Computed values

crystal  symmetry  case  functional  remark  theoretical E_g^dir [eV]
Cu2MoSe4 (copper molybdenum selenide)  I-42m, #121  nanosheet, 1-layer  HSE12s  doubtful: the run may have ended in a false, metastable or unconverged electronic or spin state  2.067